DFT results

Calculations on the (010) surface of FeAsSe (space group P21/c) (11.6 Å film) with SevenNet-l3i5 (machine-learned potential) yield a surface energy of 0.87 J/m². With BEEF-vdW, we obtain for an Al atom occupying a Ge lattice site (site 7 of 7) in monoclinic Ge7 Ni3 Pt5 Si1 (space group Pm) (substituted fraction x = 1/21) a density of states within about 0.4 eV of the Fermi level of 0.306 states/eV per atom. With HSE06, we obtain for an Al atom occupying an In lattice site in cubic indium selenide (In₃Se₄) (space group P4̄3m) (8.33% Al-doped) (remark: doubtful) a density of states within about 0.4 eV of the Fermi level of 0.283 states/eV per atom. With HSE06, we obtain for the (101) face of tetragonal Au₄Cu intermetallic (space group I4/mmm) (11.3 Å thick) (remark: doubtful: it includes the strain energy of another functional's geometry) a surface energy of 1.11 J/m². Measurements on Cu0.2Au0.8 (alloy) find a mean surface energy of 1.14 J/m² (1123 K). Calculations on the (010) surface of Cd2HgSeTe2 (space group Cm) (9.0 Å film) with MS2 yield a calculated smallest direct gap of 1.271 eV. With HSEsol, we obtain for the (101̄0) face of hexagonal SrPd₂Ga intermetallic (space group P6₃/mmc) (3.8 Å thick) (remark: doubtful: it includes the strain energy of another functional's geometry) a surface energy of 1.32 J/m². With OFR2, we obtain for a neutral vacancy on the S sublattice in hexagonal C2 Mg1 S1 Sc4 (space group P6̄m2) (32-atom supercell, referenced to the pure elements) (remark: doubtful: it includes the strain energy of another functional's geometry) a formation energy of 4.49 eV. Calculations on a Ga atom occupying an In lattice site (next to 1 In and 11 Pd) in orthorhombic Pd₁₃In₃ intermetallic (space group Amm2) (substituted fraction x = 1/6) with SevenNet-0 (machine-learned potential) yield a substitution energy of -0.35 eV. Calculations on a neutral native Zn interstitial in monoclinic lanthanum zinc hafnium arsenide (LaZnHfAs₃) (space group P2₁/m) (24-atom supercell, referenced to the pure elements) with AM05 (remark: doubtful: it includes the strain energy of another functional's geometry) yield a formation energy of 0.47 eV. Calculations on monoclinic titanium vanadium sulfide (TiVS₃) (space group P2₁/m) with PBEsol (remark: doubtful: it relaxed to a cell whose proportions differ from the given one's by over 8%) yield a density of states within about 0.4 eV of the Fermi level of 0.603 states/eV per atom. Calculations on a Rb atom occupying a Cs lattice site (8-fold site) in tetragonal cesium manganese hydride (Cs₃MnH₅) (space group I4/mcm) (substituted fraction x = 1/12) with HSE06 yield a substitution energy of 0.05 eV. With LDA, we obtain for the (0001) surface of Ti3W4 (space group R-3m) (19.0 Å film) a work function of 4.74 eV. With PBEsol, we obtain for an As atom occupying a Ge lattice site (site 3 of 3) in orthorhombic Ge3 Si1 Sr4 (space group Pmm2) (substituted fraction x = 1/12) a substitution energy of -0.39 eV. With r2SCAN, we obtain for rhombohedral strontium indium oxide (Sr₃In₄O₉) (space group R32) a volume of 14.8 Å³ per atom. With N12, we obtain for rhombohedral Ta₂CoAl₃ intermetallic (space group R3̄m) a density of states within about 0.4 eV of the Fermi level of 0.738 states/eV per atom. With sX-LDA, we obtain for an isolated sheet of orthorhombic In1 S6 Sb3 (space group Cmc2₁) (layer count 2) a calculated smallest direct gap of 1.713 eV. Calculations on a sheet of TiTe2 (space group R-3m) (4 layers) with LDA yield a density of states within about 0.2 eV of the Fermi level of 0.506 states/eV per atom. With HSE06, we obtain for a neutral vacancy on the Li sublattice in rhombohedral sodium lithium iridium chloride (Na₂LiIrCl₆) (space group R3) (40-atom supercell, referenced to the pure elements) (remark: doubtful: it includes the strain energy of another functional's geometry) a formation energy of 4.26 eV. With TM, we obtain for the (100) face of tetragonal As2 Ga4 In1 Sb3 (space group I4̄m2) (8.5 Å thick) an ionization potential of 4.52 eV. Calculations on a neutral Al vacancy in SrPd2Al (space group P63/mmc) (32-atom cell) with r2SCAN yield a mean outward shift of the defect site's first shell of neighbours of -0.034 Å and a largest shift of a host atom of 0.051 Å. With HSE06, we obtain for a neutral vacancy on the C sublattice in orthorhombic vanadium carbide (V₃C) (space group Pmmn) (32-atom supercell) a density of states within about 0.4 eV of the Fermi level of 0.479 states/eV per atom. Calculations on a Sc atom occupying a Ge lattice site in tetragonal Ge1 S2 (space group P4₂/nmc) (substituted fraction x = 1/8) with HSE06+D3(BJ) yield a calculated widest gap near the Fermi level of 1.786 eV and a calculated gap between filled and empty levels of 0.000 eV. When undoped Ge1 S2 (phase not stated) is measured, the band gap is 3.4 eV. Calculations on rhombohedral Al3 Ga1 Mn3 O12 Y1 (space group R3̄) with r2SCAN (remark: not the ground state) yield a volume of 9.4 Å³ per atom. Calculations on a Lu atom occupying a Zr lattice site in cubic ZrV₂O₇ (space group Pa3̄) (substituted fraction x = 1/4) with r2SCAN yield a substitution energy of 2.66 eV. With r2SCAN, we obtain for a P atom occupying an O lattice site (3-fold site) in cubic hafnium titanium oxide (Hf₃TiO₈) (space group P4̄3m) (substituted fraction x = 1/16) a lattice constant a of 5.197 Å, a mean distance from the doped site to its 3 nearest neighbours of 2.472 Å and a change in volume per atom of 9.895 %. Calculations on C substituting for N in W2NCl8 (space group P-1) (1 in 4) with r2SCAN+rVV10 yield a substitution energy of 2.21 eV. Calculations on a thin film exposing the (110) face of HfPdCu intermetallic (around 7 angstroms thick, outermost copper swapped out for cobalt) with r2SCAN yield a net magnetic moment of 0.24 μB per atom. With HSE06, we obtain for a neutral vacancy on the Al sublattice (site 2 of 6) in orthorhombic Ti₃TaPt₂Al₆ intermetallic (space group Imm2) (24-atom supercell) (remark: doubtful: the average over energy may be far from the value at the Fermi level itself, and can even change the other way) a density of states within about 0.4 eV of the Fermi level of 0.473 states/eV per atom. Calculations on a neutral Mo antisite on the vanadium site in rhombohedral vanadium molybdenum fluoride (VMoF₆) (space group R3̄) (32-atom supercell) with PBEsol+U yield a calculated gap between filled and empty levels of 0.000 eV. With PBEsol, we obtain for a neutral vacancy on the Rh sublattice in B2 SmRh (32-atom supercell) a density of states within about 0.4 eV of the Fermi level of 4.298 states/eV per atom, a spin polarisation near the Fermi level of 88.10 %, a net spin moment of the cell of 86.97 μB and a largest spin moment on one atom of 5.472 μB. With r2SCAN, we obtain for Li2TlAsS4 (space group I-42m) (remark: doubtful) a hole mass (harmonic mean over directions) of 0.745 m_e. With r2SCAN, we obtain for tetragonal Nb₁₂Mo₃W intermetallic (space group I4/mmm) a density of states within about 0.4 eV of the Fermi level of 1.091 states/eV per atom and an energy of mixing from Nb3Mo and Nb3W in the P4/mmm structure of -0.504 meV/atom.